r2SCAN+U, scaled to measurement run on CaC2S2O6F6 (R-3) finished: energy of Mn²⁺'s emission from r2SCAN+U = 2.05 eV
hybrid DFT (HSE06) run on Sr5Nb4O15 (P-3c1), neutral V_O finished: change of the net moment by a vacancy = 0.00 μB